Simulation summary

In₂Ba₄Te₂Se₅ (No. 127), (100) face
functional: r²SCAN+rVV10
ionization potential: 5.0 eV

InSiSe₃ (No. 162), (0001) face
functional: r²SCAN+rVV10
ionization potential: 6.2 eV

AlInTe₃ (No. 9), (010) face
functional: DFT-r2SCAN
ionization potential: 5.3 eV

W₂InRbO₈ (No. 164), (0001) face
functional: DFT-r2SCAN
ionization potential: 6.8 eV

Ta₄Li₂O₁₁ (No. 167), (101̄4) face
functional: DFT-r2SCAN
ionization potential: 5.9 eV

RhAgS₂ (No. 11), (100) face
functional: r²SCAN+rVV10
ionization potential: 5.6 eV

CrY₃O₆ (No. 148), (213̄1) face
functional: DFT-r2SCAN
ionization potential: 4.3 eV

Zn₂CdO₃ (No. 9), (010) face
functional: DFT-r2SCAN
ionization potential: 5.7 eV